Simulation summary

When the neutral point defect V_Al (next to 8 Cu and 4 Ni) in NiCu₅Al₂ (space group P4/mmm) (cell size N_atoms = 32) is calculated with HSE06 hybrid DFT, the DOS near E_F (about ±0.4 eV) is 0.275 states/eV per atom.

We ran r²SCAN+SOC on a neutral W-on-Al antisite in Ti2WAl (space group Fm-3m) (32-atom cell) (remark: doubtful: the average over energy may be far from the value at the Fermi level itself, and can even change the other way) and found that its DOS near E_F (about ±0.4 eV) is 0.785 states/eV per atom.

We ran OFR2 on the point defect Ta_Y in Y₂CuGeBi (space group P6₃/mmc) (1-in-12 replacement) and found that its DOS near E_F (about ±0.4 eV) is 0.340 states/eV per atom.

When the neutral point defect S_Hf in HfZrS₃Te (space group P3̄m1) (cell size N_atoms = 36) is calculated with rVV10, the DOS near E_F (about ±0.4 eV) is 0.318 states/eV per atom.

We ran MVS on Cd substituting for Ir in IrAl3 (space group P63/mmc) (12.5% Cd) and found that its DOS near E_F (about ±0.4 eV) is 0.225 states/eV per atom.

When TiNb₂WAl₁₂ (space group Cmm2) is calculated with GGA-PBEsol, the DOS near E_F (about ±0.4 eV) is 0.220 states/eV per atom.

When a neutral Y vacancy (next to 3 As, 1 Ge and 2 S) in Y8GeAs4S3 (space group R-3m) (32-atom cell) is calculated with GGA-PBEsol, the DOS near E_F (about ±0.4 eV) is 0.250 states/eV per atom.

We ran GGA-PBEsol on the neutral point defect V_Ni (site 2 of 4) in Ir₃Ni₇ (space group C2/m) (cell size N_atoms = 30) and found that its DOS near E_F (about ±0.4 eV) is 1.705 states/eV per atom.

We ran r2SCAN meta-GGA on BaPtGe (space group P2₁3) and found that its DOS near E_F (about ±0.4 eV) is 0.274 states/eV per atom.

We ran GGA-PBEsol on TiV3Pd8 (space group C2/m) (remark: doubtful: it relaxed to a cell whose proportions differ from the given one's by over 8%) and found that its DOS near E_F (about ±0.4 eV) is 0.817 states/eV per atom, its highest Γ-point phonon frequency of the simulation cell is 250.0 cm^-1 and its alloy formation enthalpy from the Immm parent compounds VPd₂ and TiPd₂ is 0.509 meV per atom.

We ran optB88-vdW on the neutral point defect V_Ni (next to 8 Al, 4 Ni and 2 Ru) in Ti₂Ru₃Ni₂Al₃ (space group P4mm) (cell size N_atoms = 40) and found that its DOS near E_F (about ±0.4 eV) is 0.469 states/eV per atom.

When Rh substituting for Sc (8-fold site) in Sc5Si3 (space group P63/mcm) (1 in 20) is calculated with DFT-LDA, the DOS near E_F (about ±0.4 eV) is 0.708 states/eV per atom.